Q: What does optB88-vdW//r2SCAN+rVV10 give for the reaction MoCl5 → MoCl4* + Cl* at a full inhibitor layer of acetic acid (bound by AcOH + OH* → C2H3O2* + H2O; 3.9 per nm²), less one molecule per cell, on amorphous Ta2O5 with 4.7 OH per nm² (1.27 nm² cell) (remark: not checked against measurements; one patch of a glass that a learned potential made; the slab has a lower form)?
A: The E_TS relative to the separated reactants is -0.87 eV and the surface reaction barrier starting from the adsorbed state is 0.85 eV.

Q: What does PBE0-D3(BJ) on r2SCAN+rVV10 geometries give for the reaction Si-O + NH3 → Si-NH2 + H-O of one molecule with one Si-O bond in ordinary-density a-SiO2 constructed with a bond-switching algorithm (arithmetic mean across 3 typical bonds) (remark: barely checked against measurements; the glass is a bond-switching model; probably about 0.2 eV too low, to judge by coupled cluster on molecules; at some sites the attacked bond doesn't fully break)?
A: The energy of the activated complex relative to the free gas and the bare glass is 1.88 eV.

Task: estimate the rev-vdW-DF2//r2SCAN+rVV10 result for the reaction O-H* + Ru(EtCp)2 → O-Ru(EtCp)* + EtCpH (Ru(EtCp)2 = bis(ethylcyclopentadienyl)ruthenium) at a full inhibitor layer of acetic acid (bound by AcOH + OH* → C2H3O2* + H2O; 4.5 per nm²), less one molecule per cell, on hydroxylated m-ZrO2(-111), bridging OH coverage 4.5 nm⁻² (in-plane cell area 1.33 nm²) (remark: not checked against measurements).
Answer: E_TS relative to the separated reactants 2.07 eV, surface reaction barrier starting from the adsorbed state 2.98 eV, ΔE_TS, inhibited minus uninhibited surface, each at its best site 1.19 eV, energy change of reaction from isolated reactants to adsorbed products 1.28 eV and reaction energy to the fully separated products, referenced to the separated reactants 1.62 eV

Q: What does rev-vdW-DF2//r2SCAN+rVV10 give for the reaction [C6H5N]H* + HfCp(NMe2)3 → [C6H5N]Hf(C5H5)(NMe2)2* + HNMe2 (HfCp(NMe2)3 = (cyclopentadienyl)tris(dimethylamido)hafnium) at a full inhibitor layer of aniline (bound by aniline + OH* → C6H6N* + H2O; 4.2 per nm²), less one molecule per cell, on a-HfO2 with an OH site density of 6.7 sites/nm² (in-plane cell area 1.19 nm²) (remark: not checked against measurements; an unconfirmed saddle; one patch of a glass that a learned potential made)?
A: The E_TS relative to the separated reactants is 1.12 eV and the surface reaction barrier starting from the adsorbed state is 1.85 eV.

Task: estimate the RPBE//r2SCAN+rVV10 result for the reaction aniline → NHPh* + H* (by N-H scission, with further changes of bonds) on clean (001) surface of C54-type TiSi2 (in-plane cell area 1.57 nm²) (remark: r2SCAN+rVV10 missed its lab check on barriers; other bonds change too; the slab has a lower form).
Answer: E_TS relative to the separated reactants 0.90 eV

Task: estimate the rev-vdW-DF2//r2SCAN+rVV10 result for the reaction Mo(NtBu)2(NMe2)2 → Mo(NtBu)(NMe2)2* + NtBu* (Mo(NtBu)2(NMe2)2 = bis(tert-butylimido)bis(dimethylamido)molybdenum) at a full inhibitor layer of pyridine (bound by pyridine → C5H4N* + ½ H2; 4.7 per nm²), less one molecule per cell, on bare W(110) surface (in-plane cell area 1.48 nm²) (remark: not checked against measurements; from a constrained structure, not a true saddle; the inhibitors move aside, over an unknown barrier).
Answer: E_TS relative to the separated reactants 4.26 eV, surface reaction barrier starting from the adsorbed state 5.29 eV and ΔE_TS, inhibited minus uninhibited surface, each at its best site 8.72 eV

Task: estimate the r2SCAN+rVV10 result for the reaction Si-Si + NH3 → Si-NH2 + H-Si of one molecule with one Si-Si bond in amorphous Si40C44H60 (SiC:H, [H] = 42 at.%) (minimum from a search over such bonds) (remark: barely checked against measurements; the glass is a bond-switching model; probably about 0.2 eV too low, to judge by coupled cluster on molecules).
Answer: energy of the activated complex relative to the free gas and the bare glass 1.43 eV

Q: What does r2SCAN+rVV10 give for the reaction Ru(EtCp)(dmpd) → Ru(dmpd)* + EtCp* (Ru(EtCp)(dmpd) = (2,4-dimethylpentadienyl)(ethylcyclopentadienyl)ruthenium) on bare Mo(110) (1.12 nm² cell) (remark: this method missed its lab check on barriers; a higher saddle may lie on the way)?
A: The E_TS relative to the separated reactants is -1.96 eV and the largest E_a from a path minimum is 2.68 eV.

Task: estimate the rev-vdW-DF2//r2SCAN+rVV10 result for the reaction Ru(tmm)(CO)3 → Ru(CO)3* + tmm* (Ru(tmm)(CO)3 = tricarbonyl(trimethylenemethane)ruthenium) at a full inhibitor layer of 1-octanethiol (bound by OctSH → C8H17S* + ½ H2; 6.1 per nm²), less one molecule per cell, on bare Cu(111) surface (in-plane cell area 1.48 nm²) (remark: not checked against measurements; from a constrained structure, not a true saddle; the inhibitors move aside, over an unknown barrier).
Answer: E_TS relative to the separated reactants 3.26 eV, surface reaction barrier starting from the adsorbed state 3.76 eV and ΔE_TS, inhibited minus uninhibited surface, each at its best site 3.26 eV

Task: estimate the r2SCAN+rVV10 result for the reaction Si-Si + H2O → Si-OH + H-Si of one molecule with one Si-Si bond in a-SiO_x with x = 1.5 (simulation cell: Si44O66) (arithmetic mean across 2 typical bonds) (remark: barely checked against measurements; the glass is a bond-switching model; probably about 0.2 eV too low, to judge by coupled cluster on molecules; many such bonds gave no path).
Answer: energy of the activated complex relative to the free gas and the bare glass 1.88 eV and E_TS − E(lowest state of the molecule beside the bond) 2.44 eV

Task: estimate the rev-vdW-DF2//r2SCAN+rVV10 result for the reaction [C2H3O2]* + Mo(MeCp)(CO)2(NO) → [C2H3O2]Mo(MeCp)(CO)(NO)* + CO (Mo(MeCp)(CO)2(NO) = dicarbonyl(methylcyclopentadienyl)(nitrosyl)molybdenum) at a full inhibitor layer of acetic acid (bound by AcOH → C2H3O2* + ½ H2; 5.6 per nm²) on bare TiN(100) (1.78 nm² cell) (remark: not checked against measurements; a higher saddle may lie on the way; an unconfirmed saddle; other bonds change too).
Answer: E_TS relative to the separated reactants 2.01 eV

Q: What does r2SCAN+rVV10 give for the reaction [C5H7O2]* + AlMe2(OiPr) → Me* + [C5H7O2]AlMe(OiPr)* (AlMe2(OiPr) = isopropoxodimethylaluminium) at a full inhibitor layer of acetylacetone (enol) (bound by Hacac + OH* → C5H7O2* + H2O; 3.6 per nm²) on amorphous Al2O3 with 7.2 OH per nm² (1.11 nm² cell) (remark: not checked against measurements; a higher saddle may lie on the way; an unconfirmed saddle; one patch of a glass that a learned potential made; the slab has a lower form)?
A: The E_TS relative to the separated reactants is 0.65 eV and the surface reaction barrier starting from the adsorbed state is 2.28 eV.

Task: estimate the optB88-vdW//r2SCAN+rVV10 result for the reaction [C4H11O3Si]* + Mo(CO)6 → [C4H11O3Si]Mo(CO)5* + CO at a full inhibitor layer of butyltrihydroxysilane (bound by Si(nBu)(OH)3 + NH2* → SiC4H11O3* + NH3; 3.4 per nm²), less one molecule per cell, on a-Si3N4 with an areal density of 4.3 per nm² for NH2 and 4.3 per nm² for NH (in-plane cell area 1.16 nm²) (remark: not checked against measurements; an unconfirmed saddle; its edge-sharing tetrahedra may be unusually reactive; one patch of a glass that a learned potential made; the reference layer relaxed to a lower form; the slab has a lower form).
Answer: E_TS relative to the separated reactants 0.30 eV and surface reaction barrier starting from the adsorbed state 1.41 eV

Task: estimate the optB88-vdW//r2SCAN+rVV10 result for the reaction Ru(dmbd)(CO)3 → Ru(dmbd)(CO)2* + CO* (Ru(dmbd)(CO)3 = tricarbonyl(2,3-dimethylbutadiene)ruthenium) at a full inhibitor layer of acetylacetone (enol) (bound by Hacac → C5H7O2* + ½ H2; 2.5 per nm²) on bare Ru(0001) (1.57 nm² cell) (remark: not checked against measurements; the inhibitors move aside, over an unknown barrier; the top may be a constrained point on the way into the layer).
Answer: E_TS relative to the separated reactants 0.84 eV

Task: estimate the r2SCAN+rVV10 result for the reaction Si-O + H2O → Si-OH + H-O of one molecule with one Si-O bond in ZrSiO4 glass (one typical site, d(Si–O) = 1.58 Å, ∠Si–O–Zr = 140°, attacked Si coordination 4 O, leaving O coordination 1 Si + 1 Zr) (remark: barely checked against measurements; a learned potential made the glass; other bonds change too; probably about 0.2 eV too low, to judge by coupled cluster on molecules; the search is unsure in glasses with a metal; the attacked bond doesn't fully break).
Answer: energy of the activated complex relative to the free gas and the bare glass 1.06 eV

Q: What does r2SCAN on r2SCAN+rVV10 geometries give for the reaction Si-CH3 + CH3OH → Si-OCH3 + CH4 of one molecule with one Si-CH3 bond in amorphous SiCN:H with a hydrogen content of 39 at.% (simulation cell Si36N22C28H54) (at a typical Si–C linkage of 1.87 Å, target Si bonded to 1 N and 3 C, leaving C to 3 H and 1 Si, with Si–C–X angles of 111°, 111° and 112°) (remark: barely checked against measurements; the glass is a bond-switching model; probably about 0.2 eV too low, to judge by coupled cluster on molecules)?
A: The energy of the activated complex relative to the free gas and the bare glass is 2.14 eV and the E_TS − E(lowest state of the molecule beside the bond) is 2.40 eV.

Q: What does r2SCAN on r2SCAN+rVV10 geometries give for the reaction Si-H + NH3 → Si-NH2 + H2 of one molecule with one Si-H bond in a-SiN:H with 20 at.% H (Si44N62H26 model) (at one 1.48 Å bond selected for a low transition-state energy, attacked Si coordinated by H (1.48 Å) and three N (1.78, 1.81 and 1.82 Å), leaving H by 1 Si) (remark: barely checked against measurements; the glass is a bond-switching model; probably about 0.2 eV too low, to judge by coupled cluster on molecules)?
A: The energy of the activated complex relative to the free gas and the bare glass is 1.07 eV and the E_TS − E(lowest state of the molecule beside the bond) is 1.48 eV.

Task: estimate the rev-vdW-DF2 on r2SCAN+rVV10 geometries result for the reaction Si-Si + HF → Si-F + H-Si of one molecule with one Si-Si bond in a-SiO_x with x = 1.75 (simulation cell: Si40O70) (cleaving one typical 2.32 Å bond, attacked Si center with 3 O and 1 Si ligands, leaving Si with 2 O and 2 Si, angles to the bond at the leaving atom 106°, 106° and 117°) (remark: barely checked against measurements; the glass is a bond-switching model; other bonds change too; probably about 0.2 eV too low, to judge by coupled cluster on molecules).
Answer: energy of the activated complex relative to the free gas and the bare glass 1.86 eV and E_TS − E(lowest state of the molecule beside the bond) 1.76 eV

Q: What does PBE0-D3(BJ) on r2SCAN+rVV10 geometries give for the reaction Si-CH3 + HCl → Si-Cl + CH4 of one molecule with one Si-CH3 bond in low-k organosilicate glass (SiCOH) with a 1:1 CH3:Si ratio (Si22C22O33H66 supercell) (arithmetic mean across 3 typical bonds) (remark: barely checked against measurements; the glass is a bond-switching model; probably about 0.2 eV too low, to judge by coupled cluster on molecules)?
A: The energy of the activated complex relative to the free gas and the bare glass is 1.72 eV and the E_TS − E(lowest state of the molecule beside the bond) is 2.18 eV.

Task: estimate the r2SCAN+rVV10 result for the reaction Ru(tmm)(CO)3 → Ru(tmm)(CO)2* + CO (Ru(tmm)(CO)3 = tricarbonyl(trimethylenemethane)ruthenium) at a full inhibitor layer of acetic acid (bound by AcOH + OH* → C2H3O2* + H2O; 3.4 per nm²), less one molecule per cell, on amorphous WO3 with 4.1 OH/nm² (model of the native oxide on W) (in-plane cell area 1.46 nm²) (remark: not checked against measurements; from a constrained structure, not a true saddle; one patch of a glass that a learned potential made).
Answer: E_TS relative to the separated reactants 1.02 eV, surface reaction barrier starting from the adsorbed state 1.80 eV and ΔE_TS, inhibited minus uninhibited surface, each at its best site 0.08 eV

Q: What does r2SCAN on r2SCAN+rVV10 geometries give for the reaction Si-O + H2 → Si-H + H-O of one molecule with one Si-O bond in methylated silica glass (SiCOH) with three Si atoms for every two methyl groups (simulation cell Si27C18O45H54) (arithmetic mean across 3 typical bonds) (remark: barely checked against measurements; the glass is a bond-switching model; probably about 0.2 eV too low, to judge by coupled cluster on molecules)?
A: The energy of the activated complex relative to the free gas and the bare glass is 2.81 eV and the E_TS − E(lowest state of the molecule beside the bond) is 2.81 eV.

Task: estimate the r2SCAN+rVV10 result for the reaction Si-O + H2O → Si-OH + H-O of one molecule with one Si-O bond in Si2N2O glass (scissile bond 1.67 Å, one site picked for low product energy, Si reaction center bound to 2 O and 2 N, departing O bound to 2 Si at 89° from the scissile bond) (remark: barely checked against measurements; a learned potential made the glass; probably about 0.2 eV too low, to judge by coupled cluster on molecules; the highest of 2 saddles).
Answer: energy of the activated complex relative to the free gas and the bare glass 1.32 eV and E_TS − E(lowest state of the molecule beside the bond) 1.30 eV

Task: estimate the RPBE//r2SCAN+rVV10 result for the reaction B(CH3)3(g) → B(CH3)2* + CH3* (dissociative adsorption) at two neighbouring top atoms (bare Si and bare Si) on 4H-SiC(0001), otherwise H-terminated (in-plane supercell area 0.98 nm²) (remark: r2SCAN+rVV10 missed its lab check on barriers; a spin crossing wasn't calculated; its electronic state is in doubt).
Answer: E_TS relative to separated reactants 0.45 eV